the aqueous cleavage of the Al-O bond of Al(OH)2(H2O)-OSi(OH)3 (a cluster model of a silicate of Al) by water (helped by NH3), 3 further explicit waters, etchant at 1 mol/L, hydrolysis; ωB97M-V/SMD//B3LYP-D4 (remark: this method missed its lab check; includes the metal's uptake of water; the metal may hold too few waters; forms with a further bridge, which can be much lower, were left out); electronic energy of the transition state relative to the separated reactants (Al-O breaks and H transfer): -41.9 kJ/mol